First-principles data

## transition state for anionic OH⁻ cleavage of the Cd-S bond in the CdS model cluster Cd(OH)(H2O)2-SH, in aqueous solution, 3 further explicit waters, etchant at 1 mol/L, hydrolysis; at this point: Cd-O forms and Cd-S breaks
ωB97M-V/SMD//B3LYP-D4 results
Wiberg bond index (WBI) for the Cd-S bond to the departing group: 0.04
charge of the central Cd in Knizia's intrinsic atomic orbital scheme: 1.53 e
IAO charge on the leaving S: -0.83 e
forming-bond Cd–O Wiberg index: 0.10

## an O vacancy with added N near the interface of amorphous Al2O3 on bixbyite In2O3(001), 2.4 Å into the bixbyite In2O3 from interface 1
HSE results
remark: one site in one model; the defect moves or rebonds away from this site; includes a wider rearrangement of the stack; an unsure charge correction; this method missed its lab check
+4/0 transition level above the VBM of bixbyite In2O3: 1.84 eV